## HfCuIn in P-62m
DFT-r2SCAN results
density: 10.99 g cm⁻³
average nearest-neighbor distance: 2.678 angstrom
cell parameter a: 6.806 angstrom
lattice constant c: 4.032 angstrom
⟨d_NN⟩ (In site, 12-fold coordination): 2.943 angstrom

## Mn4CoPtNi4 in P4/m, tetragonal
optB86b-vdW results
remark: not the ground state
net magnetization: 1.56 μB/atom

## Hf2Ag5 in I4/mmm, tetragonal
DFT-r2SCAN results
reflectivity at 589 nm: 60.05 %
refractive index at 589 nm: 2.508
absorption index k at 589 nm: 3.579
refractive index at 193 nm: 1.119
absorption index k at 193 nm: 1.622

## InAl6BN8 in P3m1
rev-vdW-DF2 results
remark: doubtful: it includes the strain energy of another functional's geometry
formation energy per atom: -1.17 eV/atom

## Mg2PbO4 in C2/m, monoclinic
TPSS results
remark: doubtful
directional harmonic mean hole mass ⟨1/m_h*⟩⁻¹: 2.550 m_0

## MgHg2S3 in Cc, monoclinic, -2.4% [010] uniaxial strain
DFT-PBEsol results
cell volume per atom: 24.2 Å3/atom

## CsCuF4 in P4/mmm, tetragonal
DFT-r2SCAN results
calculated band-gap energy: 0.00 eV

## L21 MnIr2Si
RPA@PBEsol results
remark: doubtful: it includes the strain energy of another functional's geometry
formation energy per atom: -0.45 eV/atom

## CsCdZn3As3 in Pmm2, orthorhombic
DFT-PBEsol results
lowest optical phonon frequency at Γ (imaginary shown as negative): -48.69 1/cm
reflectivity at 589 nm: 44.85 %
refractive index at 589 nm: 4.646
absorption index k at 589 nm: 1.349
refractive index at 193 nm: 0.855
absorption index k at 193 nm: 1.986

## Ag2HgSiSe2Te2 in Pm
M06-SX results
calculated band-gap energy: 0.71 eV

## KLaIn2Cl6 in R3, rhombohedral
DFT-PBEsol results
cell parameter a: 7.783 angstrom
density: 3.053 g cm⁻³
average nearest-neighbor distance: 2.862 angstrom

## Ca3Sc2O7 in I4/mmm, tetragonal
DFT-r2SCAN results
remark: doubtful: the average over energy may be far from the value at the Fermi level itself, and can even change the other way
electronic density of states near the Fermi level (within about 0.4 eV): 0.836 states/eV per atom

## Zn3Ga2Se6 in R3, rhombohedral
DFT-PBEsol results
directional harmonic mean hole mass ⟨1/m_h*⟩⁻¹: 0.698 m_0

## Co4PtPd4 in I4/mmm, on the lattice of Co4PtNi4
PBEsol+DMFT results
highest long-lived on-site d-electron moment in the paramagnetic (PM) phase: 0.966 Bohr magnetons
highest instantaneous on-site magnetic moment of the d electrons: 1.650 Bohr magnetons
mass enhancement m*/m: 2.209

## UCr2 in Fd-3m, cubic
DFT (LDA) results
electronic density of states near the Fermi level (within about 0.2 eV): 1.595 states/eV per atom

## MgHgZnTe3 in Imm2, +5.4% shear strain between [010] and [001]
DFT-r2SCAN results
directional harmonic mean hole mass ⟨1/m_h*⟩⁻¹: 0.254 m_0
energy difference ΔE with respect to the unstrained lattice: 6.423 meV atom⁻¹
shear component of the stress tensor: 1.176 GPa

## Lu2ZnPtO6 in C2/m, monoclinic
MS2 results
remark: doubtful: it includes the strain energy of another functional's geometry
formation energy per atom: -2.13 eV/atom

## BiCrCl6 in C2, monoclinic, uud state
SOGGA results
maximum atom-resolved spin moment: 2.854 Bohr magnetons
relative energy (ferromagnetic start = 0): -1.723 meV per Cr atom

## NaCd2InS4 in Cm, monoclinic
DFT-r2SCAN results
cell volume per atom: 26.0 Å3/atom

## Sr2Cu2Cr2TeS5 in Pm
DFT-r2SCAN results
formation energy per atom: -1.20 eV/atom

## LaCo2Ge2 in I4/mmm, tetragonal
DFT-HSE06 results
remark: doubtful: it includes the strain energy of another functional's geometry
formation energy per atom: -0.42 eV/atom

## Li2MgCdBi2 in P-4m2
DFT-PBEsol results
lowest optical phonon frequency at Γ (imaginary shown as negative): 35.52 1/cm

## YNiSb in F-43m, cubic, (001) biaxial strain, ε = +0.8%
DFT (LDA) results
remark: doubtful: the gap is so narrow that the bands may be inverted
m_e*: 0.76 m_0

## Au3Cu in Pmmn, orthorhombic
LAK results
remark: doubtful: it includes the strain energy of another functional's geometry
formation energy per atom: 0.04 eV/atom
experiment: Au3Cu (phase not stated): formation enthalpy -16.1 kJ/mol (298 K)

## SnS2O8 in C2/m, monoclinic, at 2 GPa
r2SCAN+rVV10 results
maximum first-shell bond length around oxygen: 1.523 angstrom
dilatation ΔV/V: -6.731 %

## C5H11NO2 in P2_1/c, monoclinic, at 4 GPa
DFT (LDA) results
remark: doubtful
m_e*: 3.28 m_0

## Pd4In3Sn2Sb in P3m1
DFT-r2SCAN results
electronic density of states near the Fermi level (within about 0.2 eV): 0.328 states/eV per atom

## TiSn2S5Se in Cm
HSE06+D3 results
calculated band-gap energy: 1.02 eV

## AgCu2 in Cmcm, orthorhombic, [100], [010] shear strain component = +1.5%
AM05 results
electronic density of states near the Fermi level (within about 0.2 eV): 0.301 states/eV per atom

## LiZrIrSn in F-43m, cubic
PET-OMat-S (machine-learned potential) results
cell volume per atom: 17.1 Å3/atom

## Ta2CSeTe in P3m1
RPA@r2SCAN results
formation energy per atom: -0.74 eV/atom

## Fe3CoSi4 in R3, rhombohedral
MACE-MPA-0 (machine-learned potential) results
second-order elastic constant C44: 132.0 GPa
Hill-averaged Poisson ratio: 0.233
v_L (polycrystal): 7.641 km s⁻¹
transverse acoustic velocity v_T in polycrystalline form: 4.510 km s⁻¹
Debye temperature from elastic wave velocities: 675.9 K